Calculated properties

surface reaction COOH* → CO* + OH* on C54 TiSi2(131) (Si/Ti termination, a < b < c setting) / harmonic transition-state theory on rev-vdW-DF2 (remark: this method missed its lab check on barriers) / log10 of the forward rate constant in s⁻¹ (200 °C): 9.0 / log10 of the forward rate constant in s⁻¹ (300 °C): 9.8 / log10 of the forward rate constant in s⁻¹ (400 °C): 10.4 / log10 of the backward rate constant in s⁻¹ (300 °C, per site at unit coverages): -3.4
Ge dangling bond (backed by two Ge and one Si) with added OH near the interface of SiO2 on relaxed Si0.25Ge0.75(001), in the Si0.25Ge0.75, 0.5 Å away from interface 2 / TASK (remark: one site in one model; one charge is only metastable; a lower structure may be missing; the passivant doesn't stay bonded at the defect; the defect moves or rebonds away from this site; its rebonding leaves an atom further out short of a bond; the same calculation in HSE06 missed its lab check) / transition level above valence band of Si0.25Ge0.75 (0/-2): 0.99 eV
reaction Al(CH3)2Cl* → Al(CH3)Cl* + CH3* on Al-terminated Al3Ti(110) whose surface already holds 3.6 CH3CH(CH3)O per nm², 1.4 nm² surface supercell / rev-vdW-DF2 (remark: this method missed its lab check on clean surfaces' barriers; the layer rearranges into a higher form than its reference, and a lower one may exist; an adsorbed state may be short-lived; no saddle, and the path may rise further) / energy of the proposed path's top above the adsorbed reactant: 0.39 eV
thermal ALD of nickel on Ni(111) from (η5-cyclopentadienyl)nitrosylnickel, then HI, then H2, doses: 10 Pa for 2 s then 100 Pa for 10 s then 100 Pa for 10 s, with 5 s purges / a mean-field microkinetic model on optB88-vdW//rev-vdW-DF2 (worse than guessing on published processes) (remark: this model missed its lab check; the model has no sink for the precursor's carbon, so any that stays limits growth) / lowest temperature of the ALD window (scanned from 50 to 400 °C): 275 °C
In2O3 with an amorphous structure, In atom (with a share of the trapped electrons; neighbours O at 2.06, 2.13, 2.19 and 2.29 Å; nearest metal In at 2.93 Å; 2.93 Å from the defect) at interstitial H (charge -1; as a hydroxyl; nearest metals In at 2.4 Å, In at 2.6 Å, In at 2.6 Å, In at 2.9 Å and In at 2.9 Å) / LAK ΔSCF on r2SCAN geometries (remark: not checked against measurements; a learned potential made the glass; it may ionize in a larger cell; metals trap two of the electrons, and in HSE06 such forms are almost never as stable as charge +1; includes a lasting rearrangement of the glass; without the cell's charged background, about 0.2 eV higher per unit of positive charge) / core-level In 3d binding-energy shift (relative to its element's mean in the defect-free film): -0.32 eV
protonolysis reaction Hf(CH3O)(OH)3(g) + H2O(g) → Hf(OH)4(g) + CH3OH(g) / ωB97M-V//ωB97X-D3(BJ) (remark: this method missed its lab check on activation energies; the saddle lies below the separated products) / activation enthalpy at 298 K (from separated reactants, singlet path): -13.3 kJ/mol
monoclinic GaAl7N8 in Cm, monoclinic, Nb incorporated on the Al sublattice, chemically ordered alloy, 4b site, 4 N neighbors, mean bond length 1.89 Å / G0W0@r2SCAN + r2SCAN relaxation energies (remark: less sure for a partly filled d or f shell; the host's gap may be too narrow; a doubtful quasiparticle; not converged with the cell's size; not checked against measurements) / transition level above valence band (+2/+1): 3.04 eV
gallium-doped ZrO2, antipolar orthorhombic phase (Pbca), 12.5% of cation sites doped, 3.12% of oxygen sites vacant as compensation, coherent with the (001) plane of the polar phase at -2% biaxial strain, in its own most stable orientation, one SQS supercell (Zr28Ga4O62) / HSE06 on r2SCAN+rVV10 geometries (remark: not checked against measurements) / energy relative to the monoclinic film: 50.5 meV per formula unit
a single Co adatom on Cu(111) with Ag in a quarter of its top layer / DFT (PBEsol) (remark: the same calculation in r2SCAN+rVV10 missed its lab check on metal adatoms; the added element's arrangement is assumed) / adsorption energy from the free atom (negative if bound): -3.480 eV
otherwise adsorbate-free Si(001)-(2×1) capped by one monolayer of Ge, reaction GeH3* → GeH2* + H* (decomposition of an adsorbed fragment; the group's H moves to a surface Ge atom that is three or more bonds from its site, and its Ge atom bonds to a surface Ge atom that is two bonds from its site) at the two atoms of one dimer (Ge-GeH3 and Ge-H), surface cell area 2.36 nm² / transition-state theory on HSE06-D3(BJ)//r2SCAN+rVV10 (remark: r2SCAN+rVV10 missed its lab check on barriers; a state with two lone dangling bonds may have a lower, spin-polarized form) / log10 of the rate constant of crossing the barrier in s⁻¹ (400 °C): 5.3 / log10 of the rate constant of crossing the barrier in s⁻¹ (600 °C): 6.9 / log10 of the rate constant of crossing the barrier in s⁻¹ (800 °C): 7.8 / log10 of the rate constant of crossing the barrier in s⁻¹ (1000 °C): 8.5
lone Zn ad-atom directly on NiAl(110), with no layer in between / r2SCAN+rVV10 / distance to the nearest Ni atom (at the easiest hop's saddle): 2.27 Å / height above the clean surface's outermost atom (at the easiest hop's saddle): 1.95 Å / Bader charge (at the easiest hop's saddle): 0.04 e / magnitude of its Hirshfeld spin moment (at the easiest hop's saddle): 0.00 μB
amorphous gallium-zinc oxide (1:5 Ga:Zn), Zn atom (neighbours O at 1.90 and 1.92 Å; H at 1.65 Å; nearest metal Ga at 2.57 Å; 1.56 Å from the defect) at an O vacancy holding one H (charge 0; as H on metal; the missing O was bonded to 1 Ga and 2 Zn; nearest metals Zn at 1.6 Å, Ga at 1.9 Å, Zn at 1.9 Å, Zn at 3.1 Å and Zn at 3.5 Å) / r2SCAN meta-GGA (remark: a learned potential made the glass; it may ionize in a larger cell; this form is never the stable one in HSE06) / net s spin on the atom (in its PAW sphere): 0.003 electrons / net p spin on the atom (in its PAW sphere): 0.042 electrons / net d spin on the atom (in its PAW sphere): 0.028 electrons
bare (-111) surface of monoclinic HfO2, F atom (bonded to Hf of the surface) of reacted SiMe3F (split into C3H9Si (on O) and F (on Hf)), adsorption density 0.76 nm⁻² / HSE06 ΔSCF on r2SCAN+rVV10 geometries (remark: its lab check passed, but had no case like this; other products may be lower) / core-level F 1s binding energy (from the vacuum level of the adsorbate-free surface, calibrated to one measured line): 689.08 eV
α-Al2O3 in R-3c, interstitial W, net spin 1 μB at charge +1 and 0 μB at charge 0 / HSE06 hybrid DFT (remark: such barriers missed their lab check, and real ones can be far lower) / classical capture barrier from the configuration-coordinate curves (electron capture at charge +1): 0.16 eV / Marcus capture barrier (electron capture at charge +1): 0.15 eV
H-terminated diamond(110), neutral N atom on C's site, surface cell area 1.07 nm² / r2SCAN+rVV10 (remark: a carrier lies partly on the slab's underside; the deep dopant isn't neutral, so it depends on that reference) / Bader charge of the N atom (in the top atomic layer, without that site's H): -1.00 e
surface reaction Al(CH3)2F_ads → Al(CH3)F_ads + CH3_ads over Rh(211) / RPBE//rev-vdW-DF2 (remark: this method puts whole depositions too far uphill) / reaction energy (each species adsorbed separately): -0.13 eV
single interstitial Sb atom in a-Ru70Ta30, initially placed in the largest voids and relaxed, averaged over sites / PBEsol on r2SCAN geometries (remark: not checked against measurements; a learned potential made the glass) / solution energy (against bulk Sb): 0.22 eV
hydroxylated (-111) surface of monoclinic ZrO2 with 4.5 bridging OH groups per nm², Br atom (bonded to Hf; one of 2 alike) of intact adsorbed HfBr4, adsorption density 0.75 nm⁻² / HSE06 ΔSCF on r2SCAN+rVV10 geometries (remark: not checked against measurements; a bond of the surface opens) / core-level Br 3d5/2 binding-energy shift (relative to Br bonded to Hf in gaseous HfBr4): -3.02 eV
amorphous indium-gallium oxide (1:1 In:Ga), O atom (bonded to 3 In and 1 Ga; 3.25 Å from the defect) at an O vacancy holding one H (charge +1; as H on metal; the missing O was bonded to 2 In and 2 Ga; nearest metals Ga at 2.1 Å, In at 2.2 Å, Ga at 2.4 Å, In at 2.9 Å and In at 3.4 Å) / r2SCAN meta-GGA (remark: such values missed their lab check; a learned potential made the glass; the structure isn't a minimum in HSE06) / quadrupole coupling C_Q of ¹⁷O: 2.72 MHz / field-gradient asymmetry η: 0.50
β-Si3N4(0001) with NH2 and NH coverages of 6.0 and 6.0 nm⁻², band of the bend of NH bonded to two Si (mixed with the antisymmetric Si-N stretch of NH bonded to two Si; the lower in wavenumber of 2 such; one mode per cell) at the reacting site after the step Ru(dmbd)(CO)3 → Ru(dmbd)(CO)2* + CO (dmbd = 2,3-dimethylbutadiene), 1.5 nm² supercell / r2SCAN+rVV10 (remark: such values missed their lab check in r2SCAN+rVV10; the product may have lower forms) / harmonic wavenumber: 1156 cm-1 / harmonic wavenumber with D in place of H: 1044 cm-1
amorphous indium-gallium oxide (2:1 In:Ga), In atom (bonded to 6 O at 2.13 to 2.36 Å), quenched sample no. 5, free of defects / HSE06 on r2SCAN geometries (remark: such values missed their lab check, which had only other elements; a learned potential made the glass; the sign means little, as η is near 1) / quadrupole coupling C_Q of ¹¹⁵In: -143 MHz
tetragonal SrTiO3(001) with a SrO top layer, originally bare, after O-to-F substitution of 7.4 O per nm² at 2 F per replaced O, removal of one surface atom as SrF2(g), surface unit cell of 1.21 nm² / rev-vdW-DF2//r2SCAN+rVV10 (remark: not checked against measurements; a rebuilt layer, which a real surface needn't reach; an upper bound) / removal energy (at the easiest site found, with any ligands taken from the surface): 4.13 eV
t-HfO2 (P42/nmc) with 3.12% C on the anion sites and 3.12% compensating O vacancies (per O site), Hf32C2O60 cell at its equilibrium lattice parameters / DFT-LDA (remark: the same calculation in r2SCAN+rVV10 missed its lab check; the tetragonal cell is distorted, and is tetragonal only on average) / energy relative to the polar Pca21 phase: -8.7 meV per formula unit
the aqueous cleavage of the Si-N bond of Si(NH2)2F-NH2 (a cluster model of silicon nitride) by water (helped by H3PO4), 3 further explicit waters, etchant at 1 mol/L, associative path / r2SCAN-D4/SMD//B3LYP-D4 (remark: this method missed its lab check; another of the molecules may react from a side branch more easily; ωB97M-V's Si-N barriers are far below those from measured etch rates) / Gibbs energy barrier at 25 °C (largest rise from the reactants or any minimum reached first): 46.2 kJ/mol / log10 of the Eyring rate per bond in s⁻¹ (25 °C, 1 mol/L of etchant): 4.7